VASP (PBEsol with hybrid band edges) predicts that SnSe grown at 700 °C (anion share 1) with Ag at a doping level of 10^17.5 cm⁻³ has a base-10 logarithm of the hole concentration per cm³ of 19.75, a log₁₀ of the concentration of compensating charges in cm⁻³ of 16 and a solute supersaturation Δμ of -0.475 eV.
r2SCAN meta-GGA gives Ag3Te2 (silver telluride) (P4/nmm, no. 129) a ΔHf of 0.0 eV atom⁻¹.